SrBr2 (strontium bromide) (space group #31) by r2SCAN → crystallographic density D_x 3.95 g/cc, energy relative to the most stable decomposition products 11 meV/atom, cohesive energy 3.89 eV per atom [observed: SrBr2 (P4/n): density = 4.22 g/cm³ (288 to 298 K), cohesive energy = 264.7 kcal/mol, or 3.826 eV per atom]
Rb2CdTiSe4 (rubidium cadmium titanium selenide) (space group #70) by r2SCAN → crystallographic density D_x 4.01 g/cc, energy relative to the most stable decomposition products -3 meV/atom, cohesive energy 3.47 eV per atom
CaNiPdP2 (space group I-4m2) by r2SCAN → crystallographic density D_x 5.75 g/cc, energy relative to the most stable decomposition products 49 meV/atom, cohesive energy 4.40 eV per atom, D(E_F) 0.41 per eV per atom
La-Ag-Pb compound LaAgPb (space group #216) by r2SCAN → crystallographic density D_x 8.60 g/cc, cohesive energy 3.78 eV per atom, D(E_F) 0.082 per eV per atom
Rb2SiH6 (space group #225) by r2SCAN → crystallographic density D_x 2.55 g/cc, energy relative to the most stable decomposition products -53 meV/atom, cohesive energy 2.50 eV per atom
NbO2Br (space group #11) by r2SCAN+rVV10 → crystallographic density D_x 4.91 g/cc, energy relative to the most stable decomposition products -11 meV/atom, cohesive energy 5.86 eV per atom
PdBr2 (space group Pnnm) by r2SCAN+rVV10 → crystallographic density D_x 5.59 g/cc, cohesive energy 2.84 eV per atom [observed: PdBr2 (P21/c): cohesive energy = 2.47 eV per atom (heats of formation); PdBr2 (monoclinic, P21/c): density = 5.173 g/cm³ (289 K)]
LiTl2GaF6 (lithium thallium gallium fluoride) (space group #225) by r2SCAN → crystallographic density D_x 7.20 g/cc, energy relative to the most stable decomposition products 10 meV/atom, cohesive energy 4.00 eV per atom